First-principles data

| Crystal | Case | Theory | Remark | Adsorption energy (negative if bound) [eV] |
|---|---|---|---|---|
| Ta(NtBu)(NMe2)3 adsorbed on α-cristobalite SiO2(101) with 4.9 single silanols per nm² | molecular adsorption, coverage 0.61 nm⁻² | rev-vdW-DF2//r2SCAN+rVV10 | the same calculation in r2SCAN+rVV10 missed its lab check; at best metastable, as a reacted form is lower in r2SCAN+rVV10 | -1.05 |